{"formula": "the first transition state in the aqueous cleavage of the Mo-O bond of MoO2(OH)-OMoO2OH (a cluster model of MoO3) by NH2OH (by its O)", "case": "3 further explicit waters, etchant at 1 mol/L, a path on which the metal first binds the new group; at this point: Mo-O forms and H transfer", "xc": "ωB97M-V/SMD//B3LYP-D4", "Mo-O Wiberg bond order (bond to the leaving group)": 0.78, "intrinsic atomic orbital charge on the central Mo [e]": 1.91, "intrinsic atomic orbital charge on the leaving O [e]": -0.84, "Mo-O Wiberg bond order (forming bond)": 0.14}